{"formula": "gold germanide Au2Ge3", "sg": "P63/mmc", "xc": "HSE06", "E_form [eV per atom]": 0.2}
{"formula": "MgPb3SSe2Te", "sg": "C2/m", "xc": "PBEsol", "E_form [eV per atom]": -0.6}
{"formula": "S6Se4Ti4V", "sg": "P3m1", "xc": "r2SCAN+rVV10", "remark": "doubtful: it includes the strain energy of another functional's geometry", "E_form [eV per atom]": -1.4}
{"formula": "Rh3Ir5", "sg": "I-4m2", "xc": "PET-OMAD-S (machine-learned potential)", "E_form [eV per atom]": 0.0}